{"formula": "L12 AuCu3", "sg": "Pm-3m", "case": "Zn-on-Cu substitution, substituted fraction x = 1/24", "xc": "PET-OMat-S (machine-learned potential)", "substitution energy [eV]": -0.31}
{"formula": "FeO4Ti", "sg": "I-4m2", "case": "Co-on-Fe substitution, substituted fraction x = 1/5", "xc": "r²SCAN+rVV10", "substitution energy [eV]": 1.14}
{"formula": "In3O2Sr7", "sg": "P2/m", "case": "Zn-on-In substitution (next to 2 In and 10 Sr), substituted fraction x = 1/6", "xc": "PET-MAD-S 1.6 (machine-learned potential)", "substitution energy [eV]": 1.11}
{"formula": "C2Hf4SbTe", "sg": "P-6m2", "case": "Mo-on-Sb substitution, substituted fraction x = 1/4", "xc": "DFT-PBEsol", "substitution energy [eV]": 2.74}
{"formula": "Au2Nb3", "sg": "I4/mmm", "case": "Fe-on-Au substitution, substituted fraction x = 1/10", "xc": "DFT-r2SCAN", "remark": "doubtful", "substitution energy [eV]": 1.02}
{"formula": "CuHfMgNi", "sg": "F-43m", "case": "Co-on-Cu substitution, substituted fraction x = 1/8", "xc": "DFT-r2SCAN", "substitution energy [eV]": -0.11}
{"formula": "AgCu4Sn", "sg": "F-43m", "case": "Al-on-Sn substitution, substituted fraction x = 1/4", "xc": "SevenNet-0 (machine-learned potential)", "substitution energy [eV]": -0.48}
{"formula": "Cu3KSe2", "sg": "C2/m", "case": "Mg-on-Cu substitution (9-fold site), substituted fraction x = 1/18", "xc": "DFT-HSE06", "remark": "doubtful: it includes the strain energy of another functional's geometry", "substitution energy [eV]": -0.19}
{"formula": "Ga2SnY5", "sg": "Fmmm", "case": "Sb-on-Sn substitution, substituted fraction x = 1/4", "xc": "PET-MAD-S 1.6 (machine-learned potential)", "substitution energy [eV]": -0.68}
{"formula": "Cd2SeTe3Zn2", "sg": "C2", "case": "S-on-Te substitution (site 1 of 2), substituted fraction x = 1/12", "xc": "DFT-PBEsol", "substitution energy [eV]": -0.40}
{"formula": "CuGa2Ir4Ni", "sg": "P4/mmm", "case": "Pt-on-Ni substitution, substituted fraction x = 1/4", "xc": "PET-OMat-S (machine-learned potential)", "substitution energy [eV]": 0.69}
{"formula": "Y2ScIn3Se6", "sg": "C2/m", "case": "Pb substituting for In (site 2 of 2), 1 in 12", "xc": "vdW-DF-cx", "remark": "doubtful: it includes the strain energy of another functional's geometry", "substitution energy [eV]": 0.95}
{"formula": "Mo3Se3Te5V", "sg": "P3m1", "case": "Cr-on-Mo substitution (site 2 of 3), substituted fraction x = 1/9", "xc": "PET-OMat-S (machine-learned potential)", "remark": "doubtful: it includes the strain energy of another functional's geometry", "substitution energy [eV]": 0.61}
{"formula": "I2Mg", "sg": "P3m1", "case": "Se-on-I substitution (site 3 of 6), substituted fraction x = 1/24", "xc": "SCAN+rVV10", "remark": "doubtful: it includes the strain energy of another functional's geometry", "substitution energy [eV]": 1.83}
{"formula": "GaNTi2", "sg": "P63/mmc", "case": "Mn-on-Ti substitution, substituted fraction x = 1/16", "xc": "DFT-PBEsol", "substitution energy [eV]": 2.28}
{"formula": "B2Cd2O5", "sg": "P-1", "case": "Zn-on-B substitution (site 1 of 2), substituted fraction x = 1/8", "xc": "DFT-HSE06", "substitution energy [eV]": 6.03}
{"formula": "TiSn3S7Se", "sg": "R3m", "case": "As substituting for S (site 3 of 3), 1 in 14", "xc": "PET-OMAD-S (machine-learned potential)", "substitution energy [eV]": 1.48}
{"formula": "melilite-type Ba2CuGe2O7", "case": "N-on-O substitution (next to 2 Ge), substituted fraction x = 1/28", "xc": "DFT-r2SCAN", "substitution energy [eV]": 4.79}
{"formula": "MnRu2Sb", "sg": "Fm-3m", "case": "Cr-on-Mn substitution, substituted fraction x = 1/8", "xc": "PET-OMat-S (machine-learned potential)", "substitution energy [eV]": 0.47}
{"formula": "Al4Ga3Sr2Zn", "sg": "P-4m2", "case": "Cd-on-Ga substitution (4-fold site), substituted fraction x = 1/12", "xc": "DFT-PBEsol", "substitution energy [eV]": 0.41}
{"formula": "As5Nb4Rh5", "sg": "I-4", "case": "Se-on-As substitution (8-fold site), substituted fraction x = 1/15", "xc": "r²SCAN+D3(BJ)-ATM", "substitution energy [eV]": 0.50}
{"formula": "MoN", "sg": "P3m1", "case": "In-on-Mo substitution, substituted fraction x = 1/18", "xc": "DFT-r2SCAN", "substitution energy [eV]": 2.33}
{"formula": "AsK2Pb2Sb", "sg": "P3m1", "case": "Bi-on-Sb substitution, substituted fraction x = 1/4", "xc": "PBEsol+D3(BJ)", "remark": "doubtful: it includes the strain energy of another functional's geometry", "substitution energy [eV]": 0.20}
{"formula": "CuGa2PtY", "sg": "P4/nmm", "case": "Au-on-Pt substitution, substituted fraction x = 1/6", "xc": "PET-OMAD-S (machine-learned potential)", "remark": "doubtful: it relaxed to a cell whose proportions differ from the given one's by over 8%", "substitution energy [eV]": 0.75}
{"formula": "ordered HfS0.5Te1.5", "sg": "Pm", "case": "Sb-on-Te substitution (site 2 of 3), substituted fraction x = 1/12", "xc": "BEEF-vdW", "substitution energy [eV]": 1.45}
{"formula": "Mg5SrY4", "sg": "P4/mmm", "case": "Hf-on-Y substitution (next to 8 Mg and 6 Y), substituted fraction x = 1/16", "xc": "DFT-r2SCAN", "substitution energy [eV]": 1.06}
{"formula": "Ca3Cu2", "sg": "P4/mbm", "case": "Zn substituting for Cu, 1 in 12", "xc": "r²SCAN+SOC", "remark": "doubtful: it includes the strain energy of another functional's geometry", "substitution energy [eV]": -0.36}
{"formula": "PdRhSc2", "sg": "P4/mmm", "case": "Ni-on-Pd substitution, substituted fraction x = 1/8", "xc": "DFT-r2SCAN", "substitution energy [eV]": 0.98}
{"formula": "Al3CoCuNi", "sg": "P4mm", "case": "Au-on-Ni substitution, substituted fraction x = 1/4", "xc": "DFT-PBEsol", "substitution energy [eV]": 1.04}
{"formula": "CuN2P", "sg": "I-42d", "case": "As-on-N substitution, substituted fraction x = 1/20", "xc": "DFT-r2SCAN", "remark": "doubtful: the cell isn't fully relaxed", "substitution energy [eV]": 3.42}
{"formula": "wolframite-type MgO4W", "case": "Y-on-W substitution, substituted fraction x = 1/8", "xc": "DFT-PBEsol", "remark": "doubtful: two programs disagree under PBEsol", "substitution energy [eV]": 4.64}
{"formula": "Ti2PBi", "sg": "P63/mmc", "case": "C substituting for P, 1 in 8", "xc": "r²SCAN+SOC", "remark": "doubtful: it includes the strain energy of another functional's geometry", "substitution energy [eV]": 1.39}